DFT results

tetragonal P4mm KNbO3(001) ferroelectric capacitor with V(001) electrodes under short-circuit boundary conditions, 16 cation planes thick, ending in NbO2 below and KO above, bcc V strained to fit the film, abrupt single-domain model, polarized away from the top interface, reached by spontaneous reversal from the opposite polarity, planes counted from the interface that the polarization points away from
functional: r²SCAN+rVV10
remark: not checked against measurements; the electrode is strained by up to 5.8%
LDOS at EF (cation plane 13): 0.0018 per eV per cation
LDOS at EF (cation plane 14): 0.090 per eV per cation
LDOS at EF (cation plane 15): 0.0026 per eV per cation
LDOS at EF (cation plane 16): 0.20 per eV per cation